Calculated properties

Crystal; Space group; Case; Functional; Remark; Result
otherwise H-covered Ge(110); -; band of the Ge-Si stretch of SiH bonded to two Cl and Ge (one mode per cell) at the reacting site after the step SiH2Cl2(g) → SiHCl2* + H* (at two bonded surface atoms (bare Ge and bare Ge)), 1.4 nm² cell; PBEsol; the product may have lower forms; bond length averaged over the stretching bonds 2.401 Å
Hf0.5Zr0.5O2 with the monoclinic P21/c structure and 6.25% cationic substitution by Si; -; film constrained in plane to the (001) net of the polar phase, biaxially strained by +3%, own lowest-energy orientation, alloy modeled by one Hf15Zr15Si2O64 SQS; r2SCAN+rVV10; -; "effective coordination number around Si 4.0; average bond distance of Si to its bonded neighbors 1.670 Å; effective coordination number around Hf 6.4; average bond distance of Hf to its bonded neighbors 2.125 Å; effective coordination number around Zr 6.5; average bond distance of Zr to its bonded neighbors 2.140 Å"
Hf0.5Zr0.5O2:Pb (Pca2₁, 3.12% cation-site substitution, 1.56% of O sites vacant for charge balance); -; fully relaxed, single Zr16Hf15PbO63 SQS; HSE06; not checked against measurements; "Hill bulk modulus, BH 200 GPa; arithmetic mean of the Voigt and Reuss shear moduli 106 GPa"
CH2CHC(ads) → CHCHC(ads) + H(ads) on Si-terminated C54-phase TiSi2(111); -; -; optB88-vdW//rev-vdW-DF2; not checked against measurements; energy of reaction with all species adsorbed separately 0.05 eV
electron-induced heterolytic cleavage POI2 → POI⁺ + I⁻ in the gas phase; -; -; ωB97M-V//ωB97X-D3(BJ); not checked against measurements; thermodynamic energy threshold E_thr at 0 K 7.09 eV
CoSi2; Fm-3m, no. 225; cleavage along the (110) plane, CaF2 prototype, layer spacing at the cut 1.88 Å, each side ending in a mixed Co/Si plane; PBEsol on rescaled r2SCAN geometries; not checked against measurements; "relaxed work of separation W_sep in the 1×1 surface cell (both surfaces combined) 3.98 J m⁻²; ideal work of separation W_sep to create two unrelaxed surfaces 4.02 J m⁻²; maximum traction under rigid separation (estimated at the r2SCAN peak-traction opening) 30.7 GPa"
the gas-phase dissociative electron attachment e⁻ + B(vinyl) → B + C2H3⁻; -; -; r2SCAN-D4//ωB97X-D3(BJ); not checked against measurements; thermodynamic energy threshold E_thr at 0 K 3.56 eV
perovskite SrTiO3 with 1 La for Sr and 1 N for O in 4 formula units; -; lowest arrangement found, stress-free, space group P1, pseudocubic axes a ≤ b ≤ c; PBEsol on r2SCAN+rVV10 geometries; not checked against measurements; "a-axis Born effective charge averaged over the Ti atoms 6.73 e; average Born effective charge of Ti along the b axis 6.73 e; mean Z*cc(Ti) 7.36 e; a-axis Born effective charge averaged over the O atoms -3.30 e; average Born effective charge of O along the b axis -3.30 e; mean Z*cc(O) -3.08 e"
wurtzite AlN with Ca on 16.7% of the cation sites and V on 8.33% of the cation sites; -; stress-free, one quasi-random Al36Ca8V4N48 cell, single domain; LDA; the same calculation in r2SCAN+rVV10 missed its lab check; "d33 10.9 pm/V; d31 -4.3 pm/V; d15 -5.3 pm/V; piezoelectric strain coefficient d33,f of a laterally clamped film, along c 6.92 pm/V"
F-doped amorphous In-Ga-O (one F_O, In:Ga = 1:2); -; O site originally coordinated by four Ga atoms at 1.88, 1.94, 2.03 and 2.07 Å; HISS; "a learned potential made the glass; not checked against measurements; one site in one model; includes a lasting rearrangement of the glass"; (-/+) thermodynamic transition level below the conduction band edge -0.29 eV
F_O in a-In2O3; -; In–O bond distances of 2.07, 2.08 and 2.14 Å at this oxygen site before the defect is introduced; HISS; "a learned potential made the glass; not checked against measurements; one site in one model"; "reaction energy for filling the oxygen vacancy with ½F2 (charge state 0 → +1, Fermi level at the CBM, negative if favorable) -5.25 eV; reaction energy for filling the oxygen vacancy with ½F2 (charge state +2 → +1, Fermi level at the CBM, negative if favorable) -4.76 eV"
α-quartz O2Si; P3_221, no. 154; phosphorus at the silicon position next to gallium at the silicon position, charge -1, spin 1/2, about C1 symmetry, nucleus: O with 1 P at 1.54 Å and 1 Ga at 1.83 Å, 1.54 Å from the atom with the most spin; r2SCAN on HSE06 geometries; "this charge is never the stable one; in a test radical the isotropic part was over 25% off the all-electron value"; "¹⁷O isotropic hyperfine coupling constant -19.5 MHz; electron–nuclear dipolar coupling constant T for ¹⁷O (A∥ = A_iso + 2T) -6.23 MHz"
GaHf5Sn3; P6_3/mcm, no. 193; relaxed using the r2SCAN functional; r²SCAN; -; mean Fermi velocity vF 4.06 ×10⁵ m/s
Si2N2O; Cmc21; F on O's site next to O on N's site, in its lowest form at each charge; r²SCAN; not checked against measurements; "(2-/0) thermodynamic transition level above the valence band edge 4.70 eV; dε(0/-2)/dP, referenced to the VBM 29 meV/GPa; pressure coefficient of the (0/-2) transition level relative to the conduction band, as depth below the CBM 38 meV/GPa"
removal of one bromine atom from an isolated AlBr3(C2H4) molecule to leave AlBr2(C2H4); -; -; ωB97M-V//ωB97X-D3(BJ); not checked against measurements; dissociation energy at 0 K 3.65 eV
amorphous InGaZnO4 of low density (4.75 g/cm³); -; O atom (neighbours In at 2.12 Å (which has 5 O), In at 2.19 Å (5 O), In at 2.38 Å (5 O)), defect-free, quenched sample 3, 1 eV broadening, energy scale calibrated to ZnO's measured peak; LAK with a full core hole on r2SCAN geometries; "not checked against measurements; a learned potential made the glass"; "O K-edge XAS peak cross-section (1st of 2 peaks) 1.11 Mb; O K-edge XANES peak height (absolute cross section, 2nd of 2 peaks) 0.58 Mb"
transition state 1 in the aqueous-phase Ta–O scission of the Ta2O5 model cluster TaO(OH)2-OTaO(OH)2 by NH3; -; "3 further explicit waters, etchant at 1 mol/L, a path on which the metal first binds the new group; at this point: Ta-N forms"; B3LYP-D4/C-PCM; -; "Ta-O bond distance (bond to the leaving group) 1.959 Å; magnitude of the imaginary vibrational frequency 133 cm-1; tantalum–nitrogen separation along the forming bond 3.266 Å; ∠(incoming group···central atom–leaving group) 83 degrees"
Zr(NMe2)4 adsorbed on bare anatase TiO2(101); -; coverage 0.52 per nm², intact; r2SCAN+rVV10; partly dissociated, with a bond stretched by over 18%; "Bader charge on the adsorbate (net, positive for electron loss) 0.46 e; adsorption-induced vacuum level shift -0.90 eV"
1T-RhTe2; P-3m1; r2SCAN structure; r2SCAN with spin–orbit coupling + Boltzmann transport with a constant mean free path; "the same calculation in r2SCAN missed its lab check; without dispersion, so weakly bound layers or chains may lie too far apart"; "295 K Hall concentration (unsigned, from the mean Hall coefficient) 3.42 ×10²² cm⁻³; Hall mobility per nm of mean free path at 295 K 1.17 cm² V⁻¹ s⁻¹"
(0001)-oriented α-Al2O3 with its surface hydroxylated to 15.3 bridging OH per nm²; -; "C atom (in C8H24N4Ta; bonded to 3 H and N; one of 8 alike) of the adsorbed product of the step O-H* + Ta(NMe2)5 → O-Ta(NMe2)4* + HNMe2, surface coverage 0.73 nm⁻²"; HSE06 ΔSCF on r2SCAN+rVV10 geometries; "not checked against measurements; the product may have lower forms"; core-level C 1s binding-energy shift (relative to C bonded to 3 H and N in gaseous Ta(NMe2)5) -1.20 eV
c-ZrO2 (100) slab in vacuum (Fm-3m, 8 cation layers); -; uncovered surfaces, symmetry kept fixed; r2SCAN+rVV10; "this method missed its lab check; keeps its phase only while its symmetry is held"; "percent change in the distance between cation planes 1 and 2 with respect to the bulk (counting inward from each surface and averaging the two) -2.7 %; percent change in the distance between cation planes 2 and 3 with respect to the bulk (counting inward from each surface and averaging the two) 0.8 %; percent change in the distance between cation planes 3 and 4 with respect to the bulk (counting inward from each surface and averaging the two) -0.1 %; percent change in the distance between cation planes 4 and 5 with respect to the bulk (counting inward from each surface and averaging the two) 0.1 %"
CO2(ads) → CO(ads) + O(ads) on the Rh(211) surface; -; -; r2SCAN+rVV10//rev-vdW-DF2; "the same calculation in rev-vdW-DF2 missed its lab check; the slab's lower magnetic state isn't used"; "activation barrier relative to the adsorbed reactant 0.68 eV; transition-state energy relative to the gas-phase reactant -0.37 eV"
SiI adsorbate on a tetragonal MoSi2(112) slab with Si termination and a pre-existing Si adlayer of 7.3 atoms/nm²; -; 1.24 nm² surface supercell; RPBE//rev-vdW-DF2; "the same calculation in rev-vdW-DF2 missed its lab check on clean surfaces; the surface itself rearranges; the layer rearranges into a lower form than its reference; an adsorbed state may be short-lived; the search may have missed a lower arrangement of the layer"; "formation energy w.r.t. SiH4(g) + HI(g) + H2(g) -0.28 eV; change in adsorption energy relative to the clean surface (positive = weaker binding) 0.41 eV"
surface reaction TaI5* + Al* → TaI4* + AlI* on the Al-terminated Al3Ta(110) surface; -; -; optB88-vdW//rev-vdW-DF2; "the same calculation in rev-vdW-DF2 missed its lab check; close to its periodic image, so may depend on the cell's size"; ETS − EIS, with the reactants adsorbed separately as the initial state 0.04 eV